compound	space group	case	theory	remark	result
isolated Ir adatom at an Ni-alloyed B-type step edge on Ir(111) (Ni in alternate edge sites)	-	-	transition-state theory on PBEsol	the same calculation in r2SCAN+rVV10 missed its lab check on barriers; the adatom is metastable, as it's lower once it enters or rearranges the surface; the added element's arrangement is assumed	jump rate per path over the step edge to the lower terrace at 25 °C 4.2e-05 s⁻¹; jump rate per path over the step edge to the lower terrace at 100 °C 0.093 s⁻¹; jump rate per path over the step edge to the lower terrace at 250 °C 610 s⁻¹; jump rate per path over the step edge to the lower terrace at 400 °C 79000 s⁻¹
a-InGaZnO4 (low density, 5.53 g/cc)	-	Ga atom (bonded to 4 O; 3.10 Å from the defect) at interstitial H (charge -1; as a hydroxyl; nearest metals In at 2.6 Å, Ga at 2.6 Å, Ga at 3.1 Å, In at 3.3 Å and Ga at 3.4 Å)	DFT (r2SCAN)	such values missed their lab check; a learned potential made the glass; metals trap two of the electrons, and in HSE06 such forms are almost never as stable as charge +1	⁷¹Ga C_Q 25.0 MHz; asymmetry parameter of the nuclear quadrupole interaction 0.53
pair of neutral Al and P atoms in vacuum	-	lowest electronic state found, classical scattering, repulsive part of the potential, P projectile on a stationary Al target, lab-frame energy	scalar-relativistic r2SCAN	not checked against measurements	−(1/N)(dE/dx)_n at E = 215 eV 291 eV Å²; −(1/N)(dE/dx)_n at E = 644 eV 466 eV Å²; −(1/N)(dE/dx)_n at E = 2148 eV 720 eV Å²; −(1/N)(dE/dx)_n at E = 6444 eV 855 eV Å²
O-covered Mo(110) (0.50 ML, threefold sites, 2×1)	-	O atom (bonded to 3 Mo of the surface) of reacted N2O (split into N2 (on Mo) and O (on Mo)), surface coverage 0.89 nm⁻²	RPBE ΔSCF on r2SCAN+rVV10 geometries	other products may be lower	BE(O 1s) relative to the Fermi edge with single-line experimental calibration 530.13 eV
LaIr3Ge2	P6/mmm, hexagonal	relaxed using the r2SCAN functional	PBEsol + Boltzmann transport with a constant relaxation time	the same calculation in r2SCAN missed its lab check on Hall coefficients for a constant mean free path; so anisotropic that a polycrystal's value can lie far from the mean	low-field ordinary Hall constant at 295 K for a field applied along the a direction (positive if hole-like) 1.75 ×10⁻¹⁰ m³/C; ordinary part of the weak-field Hall coefficient at 295 K for H//c (R_H < 0 if electron-like) -12.2 ×10⁻¹⁰ m³/C; 295 K ordinary Hall coeff. (low field, avg. over directions, − for electrons, + for holes) -2.89 ×10⁻¹⁰ m³/C
pseudomorphic Mo on Ti(0001)	-	-	RPBE	the same calculation in r2SCAN+rVV10 missed its lab check on wetting; the slab's magnetism may be an artefact	layer 1 addition energy per atom, relative to the equilibrium bulk metal (negative: wets) 0.44 eV; energy cost per atom of growing monolayer 2 from strain-free bulk metal 0.16 eV; energy cost per atom of growing monolayer 3 from strain-free bulk metal 0.36 eV; γ(1 ML/substrate) − γ(bare substrate), with μ_metal = E_bulk 0.93 J m-2; binding energy per atom of the first monolayer relative to free atoms (positive = bound) 5.21 eV; energy cost per atom of placing the first monolayer in the second layer, with the substrate's top layer above it -0.44 eV
gas-phase dissociation Htriaz⁺ (rearranged) → (CH3)2CHNNNH⁺ + iPr	-	parent molecule: 1,3-diisopropyltriazene	ωB97M-V//ωB97X-D3(BJ)	not checked against measurements; the ion is at best metastable	0 K dissociation energy 3.03 eV
OH-covered Cu2O(100) (5.6 bridging OH per nm²), a model for native Cu oxide	-	HfCl4 adsorbed on a full inhibitor layer of aniline (bound by aniline + OH* → C6H6N* + H2O; 4.2 per nm²), surface cell area 1.43 nm²	rev-vdW-DF2//r2SCAN+rVV10	not checked against measurements; the adsorbed precursor has a lower state, perhaps behind a barrier	molecular ΔE_ads (negative for binding) -0.35 eV
the gas-phase reaction Zr(NHtBu)(OMe)3 → Zr(NH2)(OMe)3 + Me2C=CH2	-	-	ωB97M-V//PBE0-D3(BJ)	not checked against measurements	298 K reaction enthalpy 69.2 kJ/mol; Δ_rG (298 K, 1 bar) 12 kJ/mol; Δ_rG (500 K, 1 bar) -29 kJ/mol; Δ_rG (700 K, 1 bar) -70 kJ/mol
gaseous WF5(OSiMe3)	-	name: pentafluoro(trimethylsiloxo)tungsten	r2SCAN-D4//ωB97X-D3(BJ)	not checked against measurements	vertical IP 10.70 eV; AIE 9.70 eV; E(neutral) − E(anion) with both at the neutral equilibrium geometry 1.39 eV; EA (adiabatic) 2.06 eV; anion vertical electron detachment energy (VEDE) 2.67 eV
gaseous AlCl3(NCMe)⁺	-	doublet, cation of: (acetonitrile)trichloroaluminium	ωB97X-D3(BJ)	-	Hirshfeld partial charge on aluminum 0.53 e; minimum Hirshfeld charge on a single Cl atom -0.13 e; most positive stockholder (Hirshfeld) charge of any Cl atom 0.07 e; Hirshfeld charge on the acetonitrile ligand 0.45 e; Hirshfeld atomic spin population of aluminum 0.01; minimum Hirshfeld atomic spin population ρ_s(Cl) 0.00
adsorbed BBB on Rh(211)	-	-	rev-vdW-DF2	the surface itself rearranges; some starts fell apart, so it may be short-lived	d_min(B–Rh), adsorbate B to surface Rh 2.01 Å; r(B–B) within the adsorbate 1.79 Å
the transition state of the gas-phase protolysis WF6 + HCOOH → W(HCOO)F5 + HF	-	singlet path	ωB97X-V	-	abs(ν_imag) 102 cm⁻¹; q_Hirshfeld (first reactant fragment) -0.08 e
CH3C(C)O(a) → CH3CC(a) + O(a) on the Cu(111) facet	-	-	rev-vdW-DF2	-	d(C–O) at the transition state for the bond being cleaved 1.89 Å; absolute value of the transition-state imaginary frequency, frozen slab 439 cm⁻¹; Bader charge on the adsorbate in the transition state (net) -1.19 e; ΔZPE‡ (forward) -0.06 eV
4H-SiC	P63mc	Pd on Si's site, on the hexagonal site of Si, net spin 2 μB at charge 0 and 3 μB at charge -1	HSE06 + one-dimensional multiphonon theory	from an extrapolated curve; other routes probably dominate; such values missed their lab check badly, and real capture can be far faster	direct multiphonon hole capture cross-section at 300 K, charge state -1 3e-20 cm²; direct multiphonon hole capture cross-section at 150 K, charge state -1 3.6e-20 cm²; direct multiphonon hole capture cross-section at 450 K, charge state -1 4.9e-20 cm²; hole trapping coefficient at 300 K via direct multiphonon emission, trap charge state -1 prior to capture 2.7e-13 cm³/s; activation energy of the hole capture cross section near 300 K for charge state -1 0.01 eV
nitrogen-doped polar orthorhombic Hf0.5Zr0.5O2 (space group Pca2_1), N on 6.25% of anion sites, compensating V_O on 3.12% of O sites	-	0 GPa, Hf16Zr16O58N4 quasirandom supercell, single configuration, single domain, 1-axis on the long axis, 3-axis on the polarization vector as defined from cubic fluorite	hybrid DFT (HSE06)	not checked against measurements	31 component of the piezoelectric strain tensor d -0.4 pm/V; 32 component of the piezoelectric strain tensor d -2.3 pm/V; 15 component of the piezoelectric strain tensor d -1.1 pm/V; 24 component of the piezoelectric strain tensor d 11.3 pm/V
Si (001) (2×1 phase, H-capped elsewhere)	-	band of the symmetric N-H stretch of NH2 bonded to Ge (one mode per cell) at the reacting site after the step NH3(g) → NH2* + H* (at the two atoms of one dimer (bare Ge and bare Ge)), 2.4 nm² surface cell	r2SCAN+rVV10	the product may have lower forms	d_avg of the bonds involved in the stretching mode 1.014 Å; bond-parallel Cartesian force constant k_∥ between the two bonded atoms 41.5 eV/Å²
a-In-Zn-O (cation ratio In:Zn = 1:1)	-	In atom (bonded to 5 O and 1 H; to 5 O without the defect; 1.84 Å from the defect) at interstitial H (charge -1; as H on metal; nearest metals Zn at 1.7 Å, In at 1.8 Å, Zn at 2.5 Å, In at 2.8 Å and Zn at 3.3 Å)	LAK on r2SCAN geometries	such values missed their lab check, which had only other elements; a learned potential made the glass; usually not the lowest form at this charge	¹¹⁵In NMR quadrupolar coupling parameter C_Q 316 MHz
the bcc W(110) / about 10 Å of melt-quenched W2C / bcc W(110) junction	-	the lowest in energy of 3 small samples, listed from the bottom up, close-packed rows parallel	PBEsol+SOC + Landauer transport	the same calculation in r2SCAN missed its lab check on sharp joins of pure metals; a learned potential made the glass; the film has reacted with the leads	area-specific resistance 3.13 fΩ m²; average electron reflection coefficient 69.9 %; Landauer–Büttiker conductance per unit area 0.2236 ×10¹⁵ S/m²
gaseous InMe2(OAc)	-	name: (acetato)dimethylindium	ωB97M-V//ωB97X-D3(BJ)	not checked against measurements	vertical IP 9.70 eV; AIE 8.65 eV; adiabatic electron affinity (rearranged anion) 0.21 eV; vertical electron detachment energy of the rearranged anion 1.77 eV
one nickel atom per cell adsorbed on Si-terminated fluorite NiSi2(111)	-	terminated with the top layer 0.78 Å above the next ((Ni)) layer, surface cell area 151 Å²	r2SCAN + Boltzmann transport	this method missed its lab check on pure metals	1 − p, with p the Fuchs specularity parameter (0 for specular reflection) 0.538; slope of film resistivity versus inverse thickness per surface, thick-film limit 16.30 μΩ cm nm; defect cross-section for diffuse scattering 6.4 Å²; excess ρ·t over the clean surface for a normalized defect density of 1 nm⁻² 1.94 μΩ cm nm
Si0.5Ge0.5(100), with OH on each dimer's Si and H on its Ge, on alternate sides of the row	-	C atom (in CH3; bonded to 3 H, and to Si of the surface) of reacted InMe3 (split into C2H6In (on Ge and O) and CH3 (on Si)), coverage 0.82 per nm²	HSE06 ΔSCF on r2SCAN+rVV10 geometries	its lab check passed, but had no case like this; one random arrangement of the alloy; other products may be lower	C 1s binding energy (referenced to the vacuum level of the adsorbate-free surface, calibrated to one measured line) 288.38 eV
HZO	P-1, triclinic	Li_i center, alloy with ordered site occupancies	hybrid DFT (HSE06)	a lower state may be missing; the carriers may be the host's own; a further charge may be stable; this method missed its lab check	highest stable defect charge state 1 e; lower end of the stable charge-state range 0.00 e
otherwise H-covered diamond(111)	-	reaction H(g) + Cl* → HCl(g) (abstraction by a radical) at a surface C atom, a neighbouring C bears H, 0.88 nm² cell	r2SCAN+rVV10	-	zero-point vibrational energy (ZPVE) correction to the adsorption energy of the reactant before it reacts 0.01 eV; ZPE contribution to the overall reaction energy, with reactants and products both at infinite separation 0.13 eV
RuO3 adsorbed on Ru(0001) precovered with 3.9 C per nm²	-	1.02 nm² cell	optB88-vdW//rev-vdW-DF2	the same calculation in rev-vdW-DF2 missed its lab check on clean surfaces; the layer rearranges into a higher form than its reference, and a lower one may exist; an adsorbed state may be short-lived; the search may have missed a lower arrangement of the layer	E_ads (negative if bound) -3.86 eV; ΔΔE_ads vs. clean surface (positive = weaker binding) 1.02 eV
HCl adsorbed on bare Co(0001)	-	coverage 1.19 per nm², reacted: split into Cl (on Co) and H (on Co), 1 Cl-H bond opened	r2SCAN+rVV10	this method missed its lab check; other products may be lower	E_ads for reactive adsorption from the gas phase (negative if exothermic) -2.33 eV
N on O's site in amorphous Ga2O3	-	at an O site originally bonded to Ga at 1.83 Å, Ga at 1.90 Å, Ga at 1.93 Å	DD-PBE0	a learned potential made the glass; not checked against measurements, and a related check on crystals missed; a single hole may be bound too weakly; one site in one model	E_c − ε(1+/0) 2.28 eV; E_c − ε(0/1−) 1.89 eV; ε(1+/0) − E_v 2.45 eV; ε(0/1−) − E_v 2.84 eV
bixbyite In2O3	Ia-3	vacancy of In, on the In site with 6 O neighbours at a mean 2.19 Å, net spin 3 μB at charge +2 and 2 μB at charge +1	DD-r2SCAN	the same atoms are lower as another defect; the spin is unsure; the host also self-traps holes; such values missed their lab check	vertical emission energy for radiative hole capture at charge state +1 0.08 eV; vertical optical ionization energy, hole to the valence band, initial charge state +2 2.31 eV
adsorbed Zn(C2H5)2F on W(110)	-	-	RPBE//rev-vdW-DF2	the same calculation in rev-vdW-DF2 missed its lab check; an adsorbate has partly split; some starts fell apart, so it may be short-lived	reaction energy to form it from solid zinc and gaseous CH4, HF and H2 2.54 eV
amorphous Al2O3 with 7.2×10¹⁴ OH/cm²	-	reaction Hf(OiPr)4 → Hf(OiPr)3* + OiPr* (Hf(OiPr)4 = tetraisopropoxohafnium), surface cell area 2.22 nm²	HSE06-D3(BJ)//r2SCAN+rVV10	not checked against measurements; one patch of a glass that a learned potential made; other bonds change too; the slab has a lower form	ΔE, separated reactants → adsorbed products -2.89 eV
one Ar atom on free-standing monolayer 1H-WS2 with two S vacancies, one in each face and as close as they can be	-	-	transition-state theory on HSE06-D3(BJ) on r2SCAN+rVV10 geometries	not checked against measurements; bonds of the sheet break open; new bonds form within the sheet; an electronic state is unsure; rough, by a factor of ten or more; no tunnelling	log10 k (through-sheet barrier-crossing rate k in s⁻¹ per opening, from gas at 1 bar, 25 °C) -119.4; log10 k (through-sheet barrier-crossing rate k in s⁻¹ per opening, from gas at 1 bar, 400 °C) -49.6
Ni2Al3	P-3m1, trigonal	(01-12)-oriented surface, axes: 4.0 × 4.0 × 4.9 Å	r2SCAN+rVV10//rev-vdW-DF2	not checked against measurements	surface energy γ 2.22 J m-2